First-principles data

Q: What does PBEsol + Landauer transport give for the (112)[1-10] symmetric tilt grain boundary in C11b MoSi2 (remark: the same calculation in r2SCAN missed its lab check on pure metals' clean boundaries; sensitive to the cell, as the crystal has few channels)?
A: The specific resistance is 13.6 fΩ m², the mean electron reflection probability is 66.3 % and the Landauer conductance per area is 0.04873 ×10¹⁵ S/m².

Task: estimate the DFT-LDA result for wurtzite AlN with Ca on 8.33% of the cation sites and Ti on 8.33% of the cation sites (stress-free, one quasi-random Al40Ca4Ti4N48 cell).
Answer: longitudinal sound speed along c at open circuit 9.67 km/s

Q: What does ωB97M-V/SMD//B3LYP-D4 give for the aqueous cleavage of the Hf-O bond of Hf(OH)3-OTi(OH)3 (a cluster model of doped or mixed HfO2) by HF with H3O⁺ (3 further explicit waters, etchant at 1 mol/L, its parts already together, a path on which the metal first binds the new group) (remark: this method missed its lab check; no saddle was found, so a constrained structure stands in for it; includes the metal's uptake of water; the metal may hold too few waters; forms with a further bridge, which can be much lower, were left out)?
A: The Gibbs energy of the third transition state relative to the separated reactants (Hf-O breaks, 25 °C) is -58.4 kJ/mol.

Q: What does optB88-vdW//rev-vdW-DF2 give for the H-loss step SiH2* → SiH* + H* on the ScSi(010) slab (Sc/Si-terminated, bulk cell edges c < a < b) (remark: the same calculation in rev-vdW-DF2 missed its lab check; the program warned about an electronic state; the barrier may be too low, as DFT didn't follow the whole path)?
A: The activation barrier from the adsorbed reactant is 0.22 eV.

Q: What does HSE give for Te on O's site in α-quartz SiO2 in P3221 (net spin 1 μB at charge +1 and 0 μB at charge 0) (remark: such values missed their lab check)?
A: The emission width at 0 K (electron capture at charge +1) is 0.59 eV and the emission width at 0 K (hole capture at charge 0) is 0.58 eV.

Task: estimate the harmonic transition-state theory on r²SCAN+rVV10//rev-vdW-DF2 result for SiHI2(ads) → SiHI(ads) + I(ads) on TiSi(210) (Si termination, b < c < a setting) (remark: the same calculation in rev-vdW-DF2 missed its lab check on barriers; a bond is so stretched that an adsorbate may be little more than its pieces; the path may not begin at the reactant's pose).
Answer: log10 of the forward rate constant in s⁻¹ (200 °C) 11.9, log10 of the forward rate constant in s⁻¹ (300 °C) 12.1 and log10 of the forward rate constant in s⁻¹ (400 °C) 12.2

Q: What does HSE give for Sr on Ge's site in GeSi3 in P-4m2 (an ordered alloy) (remark: this method missed its lab check)?
A: The highest stable charge is 1 e.

Q: What does scalar-relativistic r²SCAN give for an isolated system of one neutral arsenic atom and one neutral tellurium atom (lowest electronic state found, positive if the Te end is positive)?
A: The dipole moment (0.8 Å apart) is -0.89 D, the dipole moment (0.9 Å apart) is -0.20 D, the dipole moment (1 Å apart) is 0.29 D, the dipole moment (1.1 Å apart) is 0.53 D, the dipole moment (1.2 Å apart) is 0.65 D and the dipole moment (1.3 Å apart) is 0.72 D.

Q: What does HSE06 on r²SCAN geometries give for an O atom (neighbours Ga at 1.84 Å (which has 4 O), Zn at 1.91 Å (4 O), Zn at 1.99 Å (5 O); 2.96 Å from the defect) at an O vacancy holding one H (charge 0; as H on metal; the missing O was bonded to 3 Ga; nearest metals Ga at 1.5 Å, Ga at 2.0 Å, Ga at 2.7 Å, Zn at 2.8 Å and Zn at 3.4 Å) in amorphous gallium zinc oxide with an atomic Ga:Zn ratio of 2:1 (remark: not checked against measurements; a learned potential made the glass; this form is never the stable one in HSE06)?
A: The isotropic ¹⁷O hyperfine coupling is -62.7 MHz, the principal ¹⁷O hyperfine value (smallest in size) is -46.6 MHz, the principal ¹⁷O hyperfine value (middle in size) is -46.9 MHz and the principal ¹⁷O hyperfine value (largest in size) is -94.5 MHz.

Q: What does harmonic transition-state theory on RPBE//rev-vdW-DF2 give for the CCCHCCHO + O → CCCHCCO + OH reaction with all species adsorbed on Cu(111)?
A: The log10 of the forward rate constant in s⁻¹ (200 °C, per site at unit coverages) is 2.3, the log10 of the forward rate constant in s⁻¹ (300 °C, per site at unit coverages) is 4.4, the log10 of the forward rate constant in s⁻¹ (400 °C, per site at unit coverages) is 5.8 and the log10 of the backward rate constant in s⁻¹ (300 °C, per site at unit coverages) is 1.0.

Q: What does r²SCAN give for Al at the coincidence interface of Ru(0001) with β-Si3N4(0001) (substituting on the most open Ru site, one solute atom per 1.58 nm², matched at 25:3 surface cells, rotated by 30°, Si3N4 strained by 2.6% and 2.6%) (remark: not checked against measurements; an idealized interface, with no sites tried inside the Si3N4)?
A: The segregation energy from a substitutional site in bulk Ru (negative if bound) is -0.71 eV.

Q: What does ωB97X-D3(BJ) give for gaseous TaO(NH2)2⁺ (singlet, cation of: diamidooxotantalum)?
A: The Hirshfeld charge on the Ta atom is 1.17 e, the Hirshfeld charge on the O atom is -0.30 e and the Hirshfeld charge on each amido ligand is 0.06 e.

Task: estimate the r²SCAN result for wurtzite GaN with Zn on 16.7% of the cation sites and Zr on 16.7% of the cation sites ((0001) film at -2% biaxial strain, one quasi-random Ga32Zn8Zr8N48 cell, single domain) (remark: the same calculation in r2SCAN+rVV10 missed its lab check).
Answer: piezoelectric constant d33,f of a clamped film (along its normal) 3.52 pm/V

Task: estimate the DD-PBE0 on HSE06 geometries result for a nearest-neighbor v(O)–H(i) pair in baddeleyite (ZrO2) (charge -2, spin 1/2, on the O site with 4 Zr at a mean 2.21 Å, about C1 symmetry, nucleus: H with 2 Zr at 1.98 to 2.07 Å and 1 O at 2.27 Å, part of the defect, 3.49 Å from the atom with the most spin).
Answer: isotropic ¹H hyperfine coupling a 3.38 MHz, axial ¹H hyperfine coupling b (A∥ = a + 2b) 1.77 MHz and net spin on the atom (in its Voronoi cell) 0.018 electrons

Task: estimate the r²SCAN ΔSCF on r²SCAN+rVV10 geometries result for an I atom (bonded to Zn of the surface; accepting an H bond from O) of reacted SiH2I2 (split into SiH2 (on O), I (on Zn) and I (on In)) on amorphous InGaZnO4 bearing 6.9 OH groups per square nanometer (coverage 0.86 per nm²) (remark: not checked against measurements; one small patch, and a learned potential made the glass; the surface is metastable, as it has a lower form; other products may be lower).
Answer: core-level I 3d5/2 binding-energy shift (relative to I bonded to Si in gaseous SiH2I2) -2.78 eV, initial-state part of the I 3d5/2 shift (relative to I bonded to Si in gaseous SiH2I2) -1.64 eV and final-state (screening) part of the I 3d5/2 shift (relative to I bonded to Si in gaseous SiH2I2) -1.14 eV

Q: What does r²SCAN give for a nearest-neighbor C(O)–Mg(Hf) pair in ordered Hf0.5Zr0.5O2 in Pc (polar orthorhombic phase, Hf and Zr in alternate (001) planes, charge +2, at a 3-fold site of O, C1 symmetry, local vibrational mode: the highest of 3, mainly a stretch of O-C) (remark: its lab check passed, but had no case like this)?
A: The harmonic wavenumber is 1317 cm-1, the harmonic wavenumber (¹³C in place of ¹²C at the defect's C) is 1285 cm-1 and the harmonic wavenumber (¹⁸O in place of ¹⁶O at an O 1.30 Å from the defect's C) is 1293 cm-1.